Calculated properties

Calculations on ZrSnS₄ (#26) with GW (G₀W₀@r²SCAN) yield a theoretical smallest direct gap of 1.887 eV.
With HSE06, we obtain for Y₃Pd₂ (#127) a theoretical band gap of 0.00 eV.
With r²SCAN+SOC, we obtain for RaAs₃ (#12) a density of states within about 0.4 eV of the Fermi level of 0.093 states/eV per atom.
With HSE06, we obtain for neutral interstitial Sn (Snᵢ) in Sn₃BiTe₄ (#166) (32-atom cell, from the pure elements) (remark: doubtful: it includes the strain energy of another functional's geometry) a formation energy of 1.71 eV.
With r2SCAN, we obtain for the (100) surface plane of TaVO₅ (#85) (10.2 Å film) (remark: doubtful: it includes the strain energy of another functional's geometry) a surface energy of 0.89 J/m2.
With LDA, we obtain for MoAl₅ (#182) a density of states within about 0.4 eV of the Fermi level of 0.203 states/eV per atom.
With HSE06, we obtain for the (101̄0) surface plane of Mg₃Pd₂Ag₃ (#189) (12.6 Å film) (remark: doubtful: it includes the strain energy of another functional's geometry) a surface energy of 1.20 J/m2.
Calculations on a neutral Zr-site vacancy (VZr) (14-fold site) in Zr₆CoSe₂ (#157) (27-atom cell) with r2SCAN yield a largest shift of a host atom of 0.161 Å.
Calculations on Ca₄InSb (#123) with PET-MAD-S 1.6 (machine-learned potential) yield a lowest optical phonon at the zone centre (negative if imaginary) of 83.39 cm⁻¹.
With PBEsol, we obtain for the (110) surface of Zr4NbZn5 (P4/mmm) (4.8 Å film) a density of states within about 0.2 eV of the Fermi level of 1.110 states/eV per atom.
With PBEsol, we obtain for the (110) surface plane of ordered Zr₂.₅Ti₀.₅Zn₂ (#123) (6.9 Å film) a density of states within about 0.2 eV of the Fermi level of 1.202 states/eV per atom.
With rVV10, we obtain for Zr₂VSe₆ (#148) a formation energy of -1.04 eV/atom.